Relaxed structures from a DFT study of these cases:
- H2 adsorbed on a full inhibitor layer of butanoic acid (bound by nPrCOOH → C4H7O2* + ½ H2; 6.3 per nm²) on bare Ru(0001)
- the reaction C4H7O2* + H2 → nPrCOOH + H* at a full inhibitor layer of butanoic acid (bound by nPrCOOH → C4H7O2* + ½ H2; 6.3 per nm²) on bare Ru(0001)

They can include metastable forms and reference structures, such as a clean host or a free molecule. Learned potentials proposed many of the starting structures, and made any amorphous part.

A slab (C36H64O18Ru100), relaxed in r2SCAN+rVV10 with the first 50 atoms held:
218
Lattice="13.485 0 0 -6.7425 11.6784 0 0 0 27.5" pbc="T T F"
Ru 0 1.557 6
Ru 2.697 1.557 6
Ru 5.394 1.557 6
Ru 8.091 1.557 6
Ru 10.788 1.557 6
Ru -1.348 3.893 6
Ru 1.348 3.893 6
Ru 4.045 3.893 6
Ru 6.742 3.893 6
Ru 9.44 3.893 6
Ru -2.697 6.228 6
Ru 0 6.228 6
Ru 2.697 6.228 6
Ru 5.394 6.228 6
Ru 8.091 6.228 6
Ru -4.045 8.564 6
Ru -1.348 8.564 6
Ru 1.348 8.564 6
Ru 4.045 8.564 6
Ru 6.742 8.564 6
Ru -5.394 10.9 6
Ru -2.697 10.9 6
Ru 0 10.9 6
Ru 2.697 10.9 6
Ru 5.394 10.9 6
Ru 1.348 0.779 8.126
Ru 4.045 0.779 8.126
Ru 6.742 0.779 8.126
Ru 9.44 0.779 8.126
Ru 12.136 0.779 8.126
Ru 0 3.114 8.126
Ru 2.697 3.114 8.126
Ru 5.394 3.114 8.126
Ru 8.091 3.114 8.126
Ru 10.788 3.114 8.126
Ru -1.348 5.45 8.126
Ru 1.348 5.45 8.126
Ru 4.045 5.45 8.126
Ru 6.742 5.45 8.126
Ru 9.44 5.45 8.126
Ru -2.697 7.786 8.126
Ru 0 7.786 8.126
Ru 2.697 7.786 8.126
Ru 5.394 7.786 8.126
Ru 8.091 7.786 8.126
Ru -4.045 10.121 8.126
Ru -1.348 10.121 8.126
Ru 1.348 10.121 8.126
Ru 4.045 10.121 8.126
Ru 6.742 10.121 8.126
Ru 2.684 1.565 10.247
Ru 8.089 1.562 10.232
Ru 6.753 3.894 10.247
Ru 9.437 3.893 10.248
Ru 2.697 6.23 10.25
Ru 0 1.554 10.265
Ru 5.399 1.551 10.253
Ru 10.784 1.555 10.257
Ru -1.343 3.89 10.256
Ru 1.348 3.887 10.266
Ru 4.046 3.888 10.255
Ru -2.699 6.227 10.255
Ru 0.007 6.228 10.258
Ru 5.402 6.227 10.258
Ru 8.088 6.226 10.264
Ru -4.047 8.567 10.253
Ru -1.339 8.558 10.259
Ru 1.344 8.559 10.263
Ru 4.044 8.568 10.254
Ru 6.749 8.567 10.26
Ru -5.398 10.899 10.268
Ru -2.702 10.903 10.254
Ru 0.01 10.902 10.255
Ru 2.693 10.906 10.252
Ru 5.398 10.901 10.267
Ru 1.343 0.765 12.313
Ru 4.076 0.778 12.275
Ru 6.714 0.791 12.293
Ru 9.417 0.794 12.302
Ru 12.081 0.794 12.317
Ru 0.01 3.127 12.321
Ru 2.742 3.099 12.318
Ru 5.407 3.123 12.296
Ru 8.091 3.1 12.27
Ru 10.769 3.11 12.259
Ru 1.356 5.428 12.296
Ru 4.049 5.443 12.259
Ru 9.46 5.423 12.307
Ru -1.376 5.466 12.291
Ru 6.759 5.454 12.317
Ru -2.699 7.779 12.261
Ru 0.019 7.795 12.324
Ru 2.724 7.768 12.299
Ru 5.368 7.806 12.293
Ru 8.096 7.766 12.302
Ru -4.025 10.111 12.302
Ru -1.376 10.117 12.301
Ru 1.348 10.112 12.299
Ru 4.037 10.123 12.266
Ru 6.746 10.137 12.323
H 5.4 0.685 13.508
O 1.304 5.249 14.336
O 1.222 0.609 14.369
O 9.522 0.832 14.379
O 11.768 0.911 14.423
O 3.043 3.026 14.421
O 5.28 3.238 14.364
O 0.098 3.352 14.4
O 9.698 5.262 14.405
O -1.573 5.616 14.37
O 6.86 5.659 14.397
O 8.041 7.574 14.355
O 2.945 7.651 14.386
O 5.172 7.903 14.379
O 0.144 8.004 14.404
O 1.276 9.949 14.351
O -3.852 10.043 14.386
O -1.614 10.041 14.411
O 6.795 10.365 14.399
C 0.69 4.327 14.943
C 10.632 0.898 14.98
C 4.176 3.144 14.969
C -2.676 5.469 14.969
C 7.431 6.642 14.95
C 4.056 7.804 14.963
C 0.672 9.012 14.951
C -2.738 10.088 14.978
C -6.142 11.358 14.959
H 5.042 5.227 16.207
H -1.813 7.587 16.218
H 4.852 9.953 16.22
H 3.109 0.569 16.268
H 9.506 2.914 16.297
H 4.851 0.581 16.383
H -0.228 1.766 16.436
C 0.711 4.408 16.448
H 1.628 6.327 16.437
H 3.118 9.913 16.379
C 10.56 1.051 16.473
H 11.245 3.073 16.486
C 4.255 3.265 16.465
C -2.655 5.64 16.46
C 7.416 6.712 16.455
H -3.538 7.591 16.471
C 4.051 7.983 16.454
H 8.313 8.646 16.541
C 0.612 9.137 16.453
C -2.762 10.297 16.464
H -0.244 11.099 16.503
H 1.476 11.093 16.524
C -6.221 11.452 16.463
H 3.347 5.203 16.641
H 6.599 8.681 16.605
H 1.474 1.673 16.714
H -0.074 6.384 16.676
C 3.952 0.109 16.789
H 9.71 0.479 16.844
C 10.371 2.52 16.841
H 5.168 2.768 16.799
H 1.576 3.823 16.775
H -0.162 3.888 16.846
H 8.282 6.144 16.808
H 6.546 6.172 16.826
C -2.611 7.125 16.806
H -0.261 8.594 16.817
C 4.037 9.478 16.774
H 6.372 10.92 16.795
H 11.469 0.665 16.93
H 3.397 2.777 16.928
C 4.311 4.739 16.857
H -1.772 5.149 16.868
H 9.949 5.169 16.893
H 3.178 7.494 16.886
H 4.942 7.524 16.878
H 1.476 8.605 16.862
H -3.648 9.816 16.881
H -1.886 9.838 16.915
C 0.61 10.579 16.938
H -5.376 10.89 16.872
C 0.528 1.2 16.982
C 0.817 5.829 16.969
C 7.461 8.135 16.987
C 3.862 0.32 18.294
C 10.188 2.698 18.341
C 4.682 4.911 18.323
C -2.394 7.337 18.297
C 4.168 9.72 18.27
C 0.295 1.272 18.484
H 5.698 4.553 18.51
C 1.027 5.876 18.474
C 7.52 8.184 18.505
C 0.59 10.667 18.456
H 4.005 10.767 18.532
H 3.744 1.371 18.56
H 10.062 3.748 18.615
H 4.629 5.956 18.637
H -1.387 7.035 18.591
H -2.53 8.38 18.589
H 5.158 9.434 18.626
H 9.303 2.157 18.687
H -3.732 11.452 18.707
H 7.28 0.024 18.799
H 12.83 0.808 18.762
H 0.275 2.307 18.835
H 1.956 5.374 18.757
H 1.08 6.905 18.843
H 3.438 9.123 18.824
H -1.983 11.627 18.792
H 11.049 2.314 18.892
H -3.095 6.737 18.883
H 8.408 7.675 18.883
H 7.546 9.214 18.873
H -0.269 10.133 18.874
H 1.487 10.219 18.889
H 1.079 0.752 19.038
H 4.01 4.339 18.968
H 0.214 5.376 19.008
H 6.651 7.693 18.954

A slab (C40H70O20Ru100), relaxed in r2SCAN+rVV10 with the first 50 atoms held:
230
Lattice="13.485 0 0 -6.7425 11.6784 0 0 0 27.5" pbc="T T F"
Ru 0 1.557 6
Ru 2.697 1.557 6
Ru 5.394 1.557 6
Ru 8.091 1.557 6
Ru 10.788 1.557 6
Ru -1.349 3.893 6
Ru 1.348 3.893 6
Ru 4.045 3.893 6
Ru 6.742 3.893 6
Ru 9.439 3.893 6
Ru -2.697 6.229 6
Ru 0 6.229 6
Ru 2.697 6.229 6
Ru 5.394 6.229 6
Ru 8.091 6.229 6
Ru -4.046 8.564 6
Ru -1.349 8.564 6
Ru 1.348 8.564 6
Ru 4.045 8.564 6
Ru 6.742 8.564 6
Ru -5.394 10.9 6
Ru -2.697 10.9 6
Ru 0 10.9 6
Ru 2.697 10.9 6
Ru 5.394 10.9 6
Ru 1.348 0.779 8.126
Ru 4.045 0.779 8.126
Ru 6.742 0.779 8.126
Ru 9.439 0.779 8.126
Ru 12.136 0.779 8.126
Ru 0 3.114 8.126
Ru 2.697 3.114 8.126
Ru 5.394 3.114 8.126
Ru 8.091 3.114 8.126
Ru 10.788 3.114 8.126
Ru -1.349 5.45 8.126
Ru 1.348 5.45 8.126
Ru 4.045 5.45 8.126
Ru 6.742 5.45 8.126
Ru 9.439 5.45 8.126
Ru -2.697 7.786 8.126
Ru 0 7.786 8.126
Ru 2.697 7.786 8.126
Ru 5.394 7.786 8.126
Ru 8.091 7.786 8.126
Ru -4.046 10.121 8.126
Ru -1.349 10.121 8.126
Ru 1.348 10.121 8.126
Ru 4.045 10.121 8.126
Ru 6.742 10.121 8.126
Ru 0.007 1.559 10.258
Ru 2.694 1.56 10.252
Ru 5.401 1.554 10.258
Ru 8.086 1.554 10.263
Ru 10.786 1.559 10.252
Ru -1.341 3.889 10.258
Ru 1.344 3.89 10.264
Ru 4.044 3.895 10.252
Ru 6.749 3.893 10.258
Ru 9.437 3.896 10.252
Ru -2.699 6.23 10.252
Ru 0.007 6.229 10.258
Ru 2.693 6.231 10.252
Ru 5.401 6.226 10.258
Ru 8.086 6.225 10.264
Ru -4.049 8.567 10.252
Ru -1.342 8.561 10.257
Ru 1.343 8.561 10.263
Ru 4.044 8.566 10.252
Ru 6.749 8.565 10.258
Ru -5.399 10.897 10.263
Ru -2.699 10.901 10.252
Ru 0.007 10.901 10.258
Ru 2.694 10.903 10.252
Ru 5.401 10.897 10.258
Ru 1.351 0.761 12.303
Ru 4.042 0.776 12.258
Ru 6.75 0.794 12.319
Ru 9.464 0.766 12.297
Ru 12.11 0.796 12.289
Ru 0.007 3.13 12.32
Ru 2.72 3.101 12.297
Ru 5.366 3.131 12.289
Ru 8.093 3.098 12.303
Ru 10.785 3.112 12.259
Ru 1.35 5.433 12.304
Ru 4.042 5.448 12.259
Ru 9.463 5.437 12.296
Ru -1.376 5.468 12.289
Ru 6.748 5.466 12.319
Ru -2.699 7.783 12.258
Ru 0.006 7.802 12.319
Ru 2.721 7.772 12.297
Ru 5.366 7.803 12.289
Ru 8.092 7.769 12.304
Ru -4.022 10.108 12.297
Ru -1.376 10.139 12.289
Ru 1.35 10.105 12.303
Ru 4.042 10.119 12.258
Ru 6.749 10.136 12.319
O 1.281 0.59 14.361
O 9.68 0.643 14.379
O 11.903 0.935 14.369
O 6.824 1.02 14.398
O 8.022 2.925 14.362
O 2.936 2.983 14.379
O 5.161 3.264 14.369
O 0.078 3.358 14.398
O 1.277 5.263 14.364
O 9.679 5.316 14.379
O -1.582 5.608 14.368
O 6.82 5.692 14.399
O 2.937 7.648 14.38
O 8.018 7.598 14.362
O 5.16 7.946 14.368
O 0.078 8.028 14.398
O 1.28 9.931 14.36
O -3.805 9.986 14.38
O -1.582 10.28 14.368
O 6.825 10.364 14.398
C 10.788 0.827 14.953
C 7.394 2.002 14.954
C 4.045 3.162 14.952
C 0.649 4.339 14.955
C -2.697 5.499 14.952
C 7.391 6.674 14.954
C 4.046 7.835 14.952
C 0.651 9.009 14.953
C -2.697 10.171 14.952
C -6.09 11.346 14.954
H 4.867 0.651 16.205
H 11.604 2.988 16.205
H 4.86 5.325 16.209
H -1.877 7.659 16.203
H 4.867 9.995 16.195
H 3.128 0.627 16.287
H 9.865 2.959 16.278
H 3.12 5.294 16.266
H -3.616 7.633 16.274
H 3.128 9.972 16.29
C 10.777 1.033 16.437
C 4.034 3.369 16.436
C -2.707 5.706 16.436
C 4.037 8.042 16.437
C -2.707 10.376 16.437
C 7.347 2.084 16.46
H 6.593 4.078 16.546
C 0.602 4.416 16.462
C 7.348 6.752 16.461
C 0.608 9.092 16.459
C -6.135 11.428 16.46
H -0.151 1.742 16.551
H -0.143 6.415 16.559
H 6.597 8.748 16.566
H 1.562 10.995 16.648
H -0.153 11.084 16.558
C 4.025 0.194 16.732
H 1.563 1.651 16.662
C 10.76 2.53 16.729
H 8.306 3.983 16.672
C 4.012 4.867 16.726
H 1.569 6.309 16.703
C -2.722 7.203 16.727
H 8.311 8.647 16.685
C 4.028 9.54 16.729
H 8.195 1.509 16.843
H 6.461 1.555 16.81
H 1.449 3.837 16.841
H -0.285 3.886 16.81
H 6.462 6.222 16.813
H 8.195 6.173 16.837
H 1.457 8.516 16.839
H -0.278 8.565 16.814
H -5.287 10.853 16.841
H 6.464 10.899 16.812
H 9.897 0.555 16.864
H 11.66 0.577 16.88
H 3.154 2.89 16.863
H 4.916 2.916 16.882
H -1.827 5.248 16.88
H 9.896 5.23 16.863
H 3.154 7.569 16.864
H 4.916 7.581 16.88
H -3.589 9.9 16.863
H -1.827 9.915 16.88
C 0.651 1.164 17.007
C 7.39 3.497 17.008
C 0.647 5.825 17.022
C 7.395 8.161 17.019
C 0.655 10.507 17.005
C 4.095 0.457 18.23
C 10.82 2.797 18.226
C 4.059 5.135 18.223
C -2.663 7.473 18.224
C 4.109 9.808 18.226
C 0.563 1.183 18.525
H 3.859 1.492 18.482
C 7.29 3.516 18.526
H 10.574 3.831 18.474
C 0.531 5.826 18.539
H 3.812 6.169 18.468
C 7.3 8.164 18.537
H -2.928 8.502 18.472
C 0.584 10.528 18.524
H 3.85 10.838 18.477
H 5.089 0.236 18.62
H 11.814 2.587 18.622
H 5.048 4.923 18.629
H -1.664 7.282 18.618
H 5.113 9.615 18.605
H 10.116 2.154 18.761
H 3.348 4.494 18.752
H -3.352 6.818 18.763
H 3.425 9.154 18.774
H -3.355 11.497 18.767
H -0.373 0.737 18.875
H 0.613 2.203 18.919
H 6.348 3.076 18.867
H 7.345 4.534 18.921
H -0.42 5.396 18.866
H 0.597 6.838 18.949
H 6.353 7.733 18.877
H 7.37 9.176 18.945
H -0.346 10.078 18.885
H 0.636 11.547 18.916
H 1.379 0.616 18.977
H 8.097 2.941 18.983
H 1.325 5.233 18.997
H 8.101 7.572 18.984
H 1.407 9.963 18.966

A slab (C36H64O18Ru100), relaxed in r2SCAN+rVV10 with the first 50 atoms held:
218
Lattice="13.485 0 0 -6.7425 11.6784 0 0 0 27.5" pbc="T T F"
Ru 0 1.557 6
Ru 2.697 1.557 6
Ru 5.394 1.557 6
Ru 8.091 1.557 6
Ru 10.788 1.557 6
Ru -1.349 3.893 6
Ru 1.348 3.893 6
Ru 4.045 3.893 6
Ru 6.742 3.893 6
Ru 9.439 3.893 6
Ru -2.697 6.229 6
Ru 0 6.229 6
Ru 2.697 6.229 6
Ru 5.394 6.229 6
Ru 8.091 6.229 6
Ru -4.046 8.564 6
Ru -1.349 8.564 6
Ru 1.348 8.564 6
Ru 4.045 8.564 6
Ru 6.742 8.564 6
Ru -5.394 10.9 6
Ru -2.697 10.9 6
Ru 0 10.9 6
Ru 2.697 10.9 6
Ru 5.394 10.9 6
Ru 1.348 0.779 8.126
Ru 4.045 0.779 8.126
Ru 6.742 0.779 8.126
Ru 9.439 0.779 8.126
Ru 12.136 0.779 8.126
Ru 0 3.114 8.126
Ru 2.697 3.114 8.126
Ru 5.394 3.114 8.126
Ru 8.091 3.114 8.126
Ru 10.788 3.114 8.126
Ru -1.349 5.45 8.126
Ru 1.348 5.45 8.126
Ru 4.045 5.45 8.126
Ru 6.742 5.45 8.126
Ru 9.439 5.45 8.126
Ru -2.697 7.786 8.126
Ru 0 7.786 8.126
Ru 2.697 7.786 8.126
Ru 5.394 7.786 8.126
Ru 8.091 7.786 8.126
Ru -4.046 10.121 8.126
Ru -1.349 10.121 8.126
Ru 1.348 10.121 8.126
Ru 4.045 10.121 8.126
Ru 6.742 10.121 8.126
Ru 4.042 3.886 10.232
Ru 2.685 6.24 10.241
Ru 5.403 6.23 10.233
Ru -4.049 8.561 10.25
Ru 6.753 8.57 10.248
Ru 2.696 10.902 10.25
Ru 0.007 1.56 10.261
Ru 2.693 1.557 10.255
Ru 5.404 1.551 10.261
Ru 8.086 1.555 10.264
Ru 10.787 1.561 10.255
Ru -1.344 3.895 10.269
Ru 1.347 3.895 10.27
Ru 6.748 3.895 10.251
Ru 9.438 3.898 10.253
Ru -2.7 6.227 10.26
Ru -0.002 6.228 10.269
Ru 8.084 6.23 10.251
Ru -1.342 8.562 10.256
Ru 1.348 8.56 10.269
Ru 4.049 8.558 10.257
Ru -5.398 10.898 10.266
Ru -2.699 10.899 10.255
Ru 0.007 10.902 10.259
Ru 5.402 10.897 10.262
Ru 4.064 5.448 12.235
Ru 1.35 0.759 12.304
Ru 4.042 0.775 12.26
Ru 6.758 0.794 12.326
Ru 9.467 0.762 12.298
Ru 12.11 0.8 12.295
Ru 0.006 3.134 12.324
Ru 2.726 3.105 12.303
Ru 5.363 3.13 12.302
Ru 8.088 3.11 12.297
Ru 10.783 3.117 12.267
Ru 1.348 5.442 12.318
Ru -1.402 5.468 12.32
Ru 6.736 5.461 12.275
Ru 9.424 5.466 12.307
Ru -2.714 7.784 12.262
Ru 0.01 7.802 12.324
Ru 2.749 7.776 12.323
Ru 5.413 7.773 12.298
Ru 8.095 7.772 12.271
Ru -4.024 10.095 12.307
Ru -1.377 10.14 12.293
Ru 1.351 10.107 12.295
Ru 4.049 10.114 12.261
Ru 6.756 10.125 12.322
H 4.204 5.457 13.847
O 1.275 9.948 14.335
O 1.293 0.565 14.354
O 9.683 0.655 14.384
O 11.911 0.901 14.379
O 6.872 1.018 14.407
O 2.918 2.979 14.381
O 8.018 2.954 14.351
O 5.155 3.126 14.4
O 0.058 3.357 14.401
O 1.223 5.281 14.372
O 9.528 5.503 14.384
O -1.712 5.587 14.426
O 3.06 7.838 14.421
O 5.309 7.849 14.362
O 0.106 8.029 14.4
O -3.792 9.944 14.405
O -1.577 10.291 14.371
O 6.853 10.329 14.404
C 0.682 9.014 14.943
C 10.794 0.807 14.963
C 7.408 2.021 14.953
C 4.028 3.106 14.968
C 0.605 4.352 14.961
C -2.847 5.574 14.985
C 4.198 7.849 14.966
C -2.68 10.15 14.969
C -6.06 11.314 14.954
H 4.924 0.597 16.21
H 11.59 2.961 16.223
H 5.028 9.943 16.215
H 3.117 5.261 16.251
H -3.95 7.61 16.282
H 9.855 2.92 16.364
H 4.853 5.282 16.399
H -0.221 6.44 16.429
C 0.705 9.093 16.447
H 1.623 11.012 16.449
H 3.198 0.601 16.456
C 10.788 0.991 16.452
H 1.561 1.653 16.527
C 7.349 2.148 16.455
C 3.993 3.314 16.455
H 6.507 4.115 16.494
H 8.227 4.097 16.542
C 0.526 4.446 16.466
C -2.919 5.736 16.477
H -2.212 7.751 16.488
C 4.278 7.966 16.462
C -2.661 10.329 16.459
C -6.073 11.394 16.459
H -0.153 1.684 16.591
H 3.331 9.884 16.629
H 1.478 6.346 16.728
H -0.081 11.068 16.67
C 4.124 0.138 16.797
H 6.475 1.607 16.819
C 10.77 2.486 16.769
H -0.365 3.914 16.799
C 3.95 4.803 16.787
H 9.71 5.175 16.849
C -3.095 7.209 16.836
H 5.198 7.483 16.797
H 1.572 8.508 16.772
H -0.167 8.57 16.845
H -5.203 10.834 16.814
H 6.546 10.853 16.836
H 9.914 0.502 16.885
H 11.678 0.535 16.88
H 8.212 1.613 16.863
H 3.108 2.824 16.862
H 4.869 2.86 16.912
C 7.35 3.589 16.941
H 1.372 3.887 16.875
H -2.015 5.345 16.939
H 3.427 7.463 16.922
C 4.301 9.439 16.856
H -1.778 9.841 16.87
H -3.542 9.86 16.894
C 0.71 1.144 16.979
C 0.528 5.874 16.984
C 0.807 10.513 16.972
C 4.336 0.358 18.288
C 10.883 2.728 18.266
C 3.832 5.006 18.291
C -3.294 7.395 18.334
C 4.653 9.615 18.326
C 0.767 1.209 18.496
C 7.308 3.675 18.459
H 10.709 3.773 18.529
C 0.278 5.947 18.483
H 5.673 9.276 18.525
C 1.001 10.558 18.479
H 5.345 0.067 18.586
H 4.188 1.4 18.575
H 11.873 2.451 18.632
H 3.696 6.055 18.558
H -3.389 8.448 18.604
H 4.575 10.658 18.643
H 2.979 4.449 18.688
H 9.284 6.884 18.667
H 10.154 2.124 18.813
H 4.724 4.645 18.805
H 7.253 4.711 18.801
H -0.671 5.476 18.751
H 0.245 6.983 18.831
H 1.926 10.055 18.771
H 1.052 11.586 18.848
H -0.098 0.718 18.95
H 1.659 0.711 18.88
H 0.785 2.243 18.852
H 6.44 3.145 18.862
H 8.196 3.224 18.905
H -2.454 6.984 18.897
H -3.103 11.431 18.875
H 1.06 5.435 19.048
H 3.985 9.027 18.962
H 0.181 10.059 19.003

A slab (C36H64O18Ru100), relaxed in r2SCAN+rVV10 with the first 50 atoms held:
218
Lattice="13.485 0 0 -6.7425 11.6784 0 0 0 27.5" pbc="T T F"
Ru 0 1.557 6
Ru 2.697 1.557 6
Ru 5.394 1.557 6
Ru 8.091 1.557 6
Ru 10.788 1.557 6
Ru -1.348 3.893 6
Ru 1.348 3.893 6
Ru 4.045 3.893 6
Ru 6.742 3.893 6
Ru 9.44 3.893 6
Ru -2.697 6.228 6
Ru 0 6.228 6
Ru 2.697 6.228 6
Ru 5.394 6.228 6
Ru 8.091 6.228 6
Ru -4.045 8.564 6
Ru -1.348 8.564 6
Ru 1.348 8.564 6
Ru 4.045 8.564 6
Ru 6.742 8.564 6
Ru -5.394 10.9 6
Ru -2.697 10.9 6
Ru 0 10.9 6
Ru 2.697 10.9 6
Ru 5.394 10.9 6
Ru 1.348 0.779 8.126
Ru 4.045 0.779 8.126
Ru 6.742 0.779 8.126
Ru 9.44 0.779 8.126
Ru 12.136 0.779 8.126
Ru 0 3.114 8.126
Ru 2.697 3.114 8.126
Ru 5.394 3.114 8.126
Ru 8.091 3.114 8.126
Ru 10.788 3.114 8.126
Ru -1.348 5.45 8.126
Ru 1.348 5.45 8.126
Ru 4.045 5.45 8.126
Ru 6.742 5.45 8.126
Ru 9.44 5.45 8.126
Ru -2.697 7.786 8.126
Ru 0 7.786 8.126
Ru 2.697 7.786 8.126
Ru 5.394 7.786 8.126
Ru 8.091 7.786 8.126
Ru -4.045 10.121 8.126
Ru -1.348 10.121 8.126
Ru 1.348 10.121 8.126
Ru 4.045 10.121 8.126
Ru 6.742 10.121 8.126
Ru 2.685 6.237 10.246
Ru 8.089 6.234 10.232
Ru -4.048 8.565 10.248
Ru 6.753 8.566 10.248
Ru 2.697 10.901 10.249
Ru 0.007 1.56 10.26
Ru 2.695 1.559 10.253
Ru 5.403 1.552 10.26
Ru 8.087 1.553 10.263
Ru 10.787 1.56 10.254
Ru -1.344 3.894 10.268
Ru 1.345 3.892 10.269
Ru 4.04 3.896 10.254
Ru 6.752 3.895 10.255
Ru 9.435 3.899 10.252
Ru -2.701 6.226 10.256
Ru 0.001 6.226 10.266
Ru 5.398 6.223 10.253
Ru -1.343 8.561 10.256
Ru 1.347 8.558 10.266
Ru 4.046 8.559 10.255
Ru -5.397 10.897 10.264
Ru -2.699 10.898 10.256
Ru 0.007 10.9 10.259
Ru 5.403 10.898 10.258
Ru 1.353 0.759 12.302
Ru 4.043 0.773 12.261
Ru 6.761 0.788 12.324
Ru 9.467 0.762 12.299
Ru 12.11 0.798 12.293
Ru 0.004 3.131 12.323
Ru 2.717 3.103 12.302
Ru 5.367 3.109 12.302
Ru 8.091 3.104 12.299
Ru 10.779 3.116 12.265
Ru 1.342 5.437 12.313
Ru 4.077 5.45 12.275
Ru -1.404 5.467 12.316
Ru 6.714 5.463 12.293
Ru 9.416 5.464 12.302
Ru -2.717 7.78 12.259
Ru 0.009 7.799 12.322
Ru 2.742 7.77 12.318
Ru 5.406 7.794 12.296
Ru 8.092 7.771 12.27
Ru -4.024 10.095 12.308
Ru -1.377 10.138 12.292
Ru 1.356 10.1 12.295
Ru 4.049 10.115 12.259
Ru 6.759 10.125 12.318
H 5.395 5.355 13.51
O 1.306 9.92 14.336
O 1.299 0.568 14.354
O 9.687 0.646 14.386
O 11.914 0.896 14.379
O 6.886 0.997 14.404
O 8.017 2.943 14.351
O 2.889 3.037 14.386
O 5.128 3.033 14.411
O 0.05 3.36 14.399
O 1.221 5.281 14.368
O 9.522 5.5 14.379
O -1.717 5.585 14.423
O 3.043 7.696 14.421
O 5.28 7.911 14.364
O 0.099 8.024 14.4
O -3.788 9.936 14.406
O -1.573 10.288 14.37
O 6.861 10.332 14.398
C 0.691 8.999 14.943
C 10.798 0.798 14.963
C 7.414 2.005 14.951
C 4.003 3.081 14.978
C 0.599 4.353 14.958
C -2.853 5.57 14.98
C 4.176 7.817 14.969
C -2.676 10.143 14.969
C -6.054 11.315 14.951
H 4.93 0.583 16.216
H 11.591 2.949 16.217
H 5.046 9.897 16.207
H 3.107 5.242 16.264
H -3.987 7.585 16.294
H 9.858 2.907 16.377
H 4.848 5.255 16.38
H -0.229 6.44 16.433
C 0.711 9.082 16.448
H 1.626 11.002 16.432
H 3.205 0.588 16.471
C 10.793 0.978 16.454
H 1.568 1.645 16.531
C 7.352 2.132 16.453
C 3.979 3.292 16.464
H 6.498 4.094 16.501
H 8.218 4.087 16.524
C 0.519 4.447 16.463
C -2.926 5.726 16.473
H -2.248 7.75 16.481
C 4.254 7.938 16.465
C -2.656 10.315 16.461
C -6.069 11.389 16.456
H -0.146 1.679 16.603
H 3.351 9.879 16.638
H 1.473 6.347 16.713
H -0.076 11.057 16.675
C 4.132 0.122 16.805
H 6.479 1.59 16.817
C 10.778 2.473 16.772
H -0.373 3.917 16.794
C 3.949 4.783 16.787
H 9.711 5.151 16.844
C -3.12 7.195 16.837
H 5.166 7.439 16.8
H 1.576 8.498 16.777
H -0.163 8.563 16.846
H -5.203 10.822 16.81
H 6.546 10.849 16.827
H 9.921 0.489 16.887
H 11.684 0.52 16.879
H 8.215 1.599 16.862
H 3.094 2.812 16.882
H 4.856 2.835 16.915
C 7.351 3.574 16.937
H 1.364 3.885 16.872
H -2.016 5.344 16.931
H 3.395 7.453 16.928
C 4.313 9.412 16.856
H -3.537 9.845 16.894
H -1.774 9.824 16.869
C 0.718 1.135 16.983
C 0.526 5.874 16.981
C 0.817 10.504 16.967
C 4.352 0.335 18.296
C 10.908 2.717 18.268
C 3.859 4.996 18.291
C -3.303 7.375 18.337
C 4.682 9.584 18.322
C 0.783 1.19 18.5
C 7.33 3.662 18.455
H 10.739 3.763 18.53
C 0.293 5.948 18.482
H 5.696 9.223 18.512
C 1.031 10.555 18.471
H 5.359 0.033 18.588
H 4.216 1.378 18.587
H 11.901 2.438 18.624
H 3.736 6.047 18.556
H -3.435 8.424 18.608
H 4.632 10.629 18.636
H 3.01 4.447 18.706
H 9.302 6.829 18.685
H 10.183 2.115 18.823
H 4.758 4.63 18.79
H 7.276 4.698 18.797
H -0.657 5.482 18.76
H 0.271 6.983 18.832
H 1.962 10.058 18.752
H 1.081 11.585 18.837
H 1.674 0.684 18.876
H 0.809 2.221 18.864
H 6.471 3.129 18.873
H 8.227 3.216 18.889
H -2.439 6.998 18.888
H -3.091 11.413 18.883
H -0.083 0.7 18.955
H 1.078 5.43 19.037
H 4.007 9.014 18.967
H 0.22 10.054 19.009
